| crystal | symmetry | case | method | remark | surface energy γ [J m⁻²] |
|---|---|---|---|---|---|
| BaSc₄Al₅(101) slab | P4/mmm | 13.6 Å thin film | BEEF-vdW | doubtful: it includes the strain energy of another functional's geometry | 1.3 |